Calculated properties

HSEsol gives Pd2Ag2Al in I4/mmm a DOS within ~0.2 eV of E_F of 0.202 states/eV per atom.

GGA-PBEsol gives In5N4P in R3m a DOS within ~0.2 eV of E_F of 0.064 states/eV per atom, a Hill shear modulus of 39.71 GPa, an aggregate Young's modulus Y (VRH) of 106.6 GPa, a c11 of 176.4 GPa, a c12 of 84.88 GPa and a c13 of 71.13 GPa.

HISS+SOC gives TaMo in C2/m a DOS within ~0.2 eV of E_F of 0.514 states/eV per atom.

r²SCAN gives the (11-20) surface of CoPt3 in R-3m (6.8 Å film) a DOS within ~0.2 eV of E_F of 0.936 states/eV per atom, a spin polarization P close to the Fermi level of -20.04 % and a largest atomic spin magnetic moment of 2.303 Bohr magnetons.

r²SCAN gives Ca2AuGa in Amm2 a DOS within ~0.2 eV of E_F of 0.771 states/eV per atom and a mean Fermi speed of 4.435 10⁵ m/s.

GGA-PBEsol gives Mg2Ti4CN in P-3m1 a DOS within ~0.2 eV of E_F of 0.709 states/eV per atom, a Hill shear modulus of 61.76 GPa, an aggregate Young's modulus Y (VRH) of 155.5 GPa, a c11 of 246.9 GPa, a c12 of 74.85 GPa and a c13 of 33.88 GPa.

HSE06 gives Ca2Mg2Cu (11-20) in R-3m (t_film = 5.2 Å) a DOS within ~0.2 eV of E_F of 0.574 states/eV per atom.

GGA-PBEsol gives γ-LiFeO2 (001) (t_film = 4.1 Å) a DOS within ~0.2 eV of E_F of 0.370 states/eV per atom, a spin polarization P close to the Fermi level of -33.92 % and a largest atomic spin magnetic moment of 3.468 Bohr magnetons.